Q: What does r2SCAN+rVV10 give for Bi3Na in Cmmm?
A: The density is 8.44 g/cm³, the energy above competing phases is 45 meV/atom, the cohesive energy is 2.33 eV/atom and the states at Fermi level is 0.31 per eV per atom.

Task: estimate the r2SCAN+rVV10 result for a SnZr5Te2(111) slab in I4/mcm.
Answer: work function 3.89 eV

Q: What does r2SCAN+rVV10 give for a HgAg2O2(011) slab in P21/c?
A: The surface energy is 0.72 J/m².

Q: What does r2SCAN give for a Th2PbO2(01-11) slab in P-3m1?
A: The surface energy is 0.52 J/m².

Q: What does r2SCAN give for Ag4Mn in I4/m?
A: The net magnetic moment is 0.87 μB per atom.

Task: estimate the r2SCAN result for Sc2LaBaTlSe2S4 in Cc.
Answer: bulk modulus 49 GPa

Q: What does G₀W₀@r2SCAN (with r2SCAN's spin-orbit coupling added) give for Bi2AlCs3 in C2/m?
A: The calculated least direct gap by G0W0 with spin-orbit coupling is 1.20 eV and the calculated excess of the least direct gap over the band gap by G0W0 with spin-orbit coupling is 0.05 eV.

Q: What does r2SCAN+rVV10 give for Se5S in C2 (temperature: 300)?
A: The lattice thermal conductivity in its best direction at 300 K by the Boltzmann equation in r2SCAN is 2.94 W/(m K), the mean lattice thermal conductivity with one isotope of each element at 300 K by the Boltzmann equation in r2SCAN is 1.50 W/(m K), the share of the heat-carrying phonons' scattering that is by four-phonon collisions at 300 K by the Boltzmann equation in r2SCAN is 10.1 %, the free path beyond which half of the heat is carried at 300 K by the Boltzmann equation in r2SCAN is 10.4 nm, the lattice thermal conductivity along a at 300 K by the Boltzmann equation in r2SCAN is 0.80 W/(m K) and the lattice thermal conductivity along b at 300 K by the Boltzmann equation in r2SCAN is 0.69 W/(m K).

Task: estimate the r2SCAN result for a Nd4Sr12O15(310) slab in Im-3m.
Answer: surface energy 0.73 J/m²

Q: What does r2SCAN give for Cu3Ba2 in R-3m (spin-orbit: if heavy)?
A: The resistivity at 300 K of a square wire 8 nm wide in r2SCAN, with any correction for spin-orbit coupling is 44.5 μΩ cm.

Q: What does HSE06 give for Al2GeSiTe2 in R3m?
A: The calculated least direct gap is 1.62 eV.

Task: estimate the r2SCAN+rVV10 result for a Bi3In4(10-4) slab in P21/m.
Answer: surface energy 0.51 J/m²

Task: estimate the r2SCAN+rVV10 result for Bi3Ga4Sb in I-42m.
Answer: volume 30.7 Å³ per atom

Q: What does the bands' velocities (r2SCAN, with PBEsol's spin-orbit correction) give for Sn3Sc5O in P63/mcm (spin-orbit: if heavy)?
A: The plasma energy in r2SCAN, with any correction for spin-orbit coupling is 1.63 eV.

Task: estimate the AMSET without the carriers' screening of phonons (r2SCAN's bands fitted to HSE06's, with spin-orbit coupling) result for Hg3MgTe4 in P-43m (temperature: 600, bands: hse06, carriers: holes, doping: 19).
Answer: mobility of holes at 600 K by AMSET 20 cm²/(V s), mobility of holes at 600 K by AMSET along the second-best axis 20 cm²/(V s), share of polar phonons in the pure crystal's scattering of holes at 600 K 94 %, rate at which polar phonons scatter holes in the pure crystal at 600 K 153.0 per ps, mobility with 10¹⁹ holes per cm³ at 600 K by AMSET 19 cm²/(V s) and conductivity with 10¹⁹ holes per cm³ at 600 K by AMSET 31 S/cm

Experimentally, Te2O5 (P21) has a density of 5.69 g/cm³.
Q: What does HSE06 give for Te2O5 in P21212?
A: The calculated least direct gap is 3.31 eV, the density is 5.45 g/cm³ and the energy above competing phases is -9 meV/atom.

Task: estimate the r2SCAN, harmonic result for Ba2H3I in P-3m1 (element: H).
Answer: root-mean-square displacement of H along one axis at 298 K by r2SCAN 0.188 Å

Q: What does r2SCAN give for the (11-1) surface of kyawthuite (bismuth antimonate) in C2/c?
A: The surface energy is 0.82 J/m².

Q: What does r2SCAN give for an AlMnCr2V(11-26) slab in R3m (remark: may be polar)?
A: The surface energy is 2.44 J/m².

Task: estimate the r2SCAN result for Nb4Ba2NaO12 in P4/mmm.
Answer: root-mean-square Fermi velocity 5.12 10⁵ m/s, plasma frequency along a 2.87 eV, plasma frequency along b 2.87 eV and plasma frequency along c 2.90 eV

Q: What does HSE06 give for CuMg5O6 in C2/m?
A: The free path beyond which half of the heat is carried at 300 K by the Boltzmann equation in HSE06 is 51.9 nm and the share of the heat-carrying phonons' scattering that is by four-phonon collisions at 300 K by the Boltzmann equation in HSE06 is 7.2 %.

Q: What does HSE06 give for MnAlSi in P4/nmm?
A: The least vertical distance from the electrons' band to the next, near its edge, in HSE06, up to 5 eV is 0.65 eV.

Q: What does r2SCAN give for Pt4SeS3 in P-42m?
A: The calculated band gap is 0.65 eV.

Task: estimate the HSE06 result for SnCs2Si3As6 in C2/c.
Answer: calculated band gap 1.15 eV